{"compound": "La5ScTl2", "space_group": "P4/mmm", "method": "r2SCAN", "magnetic moment per atom [μB/atom]": 0.00}
{"compound": "K2HgI2F2", "space_group": "I4/mmm", "method": "optB86b-vdW", "magnetic moment per atom [μB/atom]": 0.00}
{"compound": "RaZrS3", "space_group": "Pnma", "method": "r2SCAN+rVV10", "magnetic moment per atom [μB/atom]": 0.00}
{"compound": "CaZrF6", "space_group": "P42/mcm", "method": "PBE0", "calculated lowest direct bandgap [eV]": 9.66, "density ρ [g/cm^3]": 3.90}
{"compound": "Na10Ba2O7", "space_group": "P-3m1", "method": "r2SCAN+rVV10", "density ρ [g/cm^3]": 3.54, "E_hull (compound itself excluded from the hull) [meV/atom]": 2, "cohesive energy E_c [eV/atom]": 3.57}
{"compound": "Ruddlesden–Popper Sr3Ti2O7", "experiment": "band gap = 3.2 eV (layered perovskite)", "method": "HSE06", "calculated E_g [eV]": 3.44}
{"compound": "KGeF3", "space_group": "R3m", "method": "r2SCAN+rVV10", "density ρ [g/cm^3]": 3.07, "E_hull (compound itself excluded from the hull) [meV/atom]": 177, "cohesive energy E_c [eV/atom]": 4.10}
{"compound": "CoIrH6", "space_group": "R-3", "system": "spin polarisation off", "method": "r2SCAN", "density ρ [g/cm^3]": 8.43, "cohesive energy E_c [eV/atom]": 3.04}